Task: estimate the SCAN result for an isolated sheet of PS₃Sn.
Answer: ionization potential 5.90 eV

Q: What does rev-vdW-DF2 give for a sheet of LiAlP2S6 (space group C2/c) (1 layer)?
A: The ionization potential is 6.67 eV.

Q: What does HSE give for the V_F⁰ defect (site 3 of 3) in a sheet of F₈MgSb₂ (33-atom cell) (remark: doubtful)?
A: The ionization potential is 5.35 eV.

Task: estimate the GGA-PBEsol result for the (11-20) surface of LiSbO3 (space group R-3c) (10.4 Å film).
Answer: ionization potential 7.37 eV

Q: What does HSE give for the (101) surface of BaIn2Te4 (space group P4/nbm) (10.9 Å film)?
A: The ionization potential is 5.68 eV.

Q: What does r²SCAN give for the Se_S defect in a sheet of hafnium disulphide (HfS₂) (1 in 24)?
A: The ionization potential is 6.68 eV.

Q: What does HSE06+D3 give for an isolated sheet of monoclinic ordered HfS₁.₅Te₀.₅ (space group C2/m) (4 layers)?
A: The ionization potential is 5.39 eV.

Q: What does r2SCAN+D3(BJ) give for hexagonal Fr₂RbSb(0001) (space group P6₃/mmc) (6.0 Å film)?
A: The ionization potential is 1.87 eV.